WC-type VN (P-6m2) by RPBE+SOC -> average vF 2.349 10⁵ m/s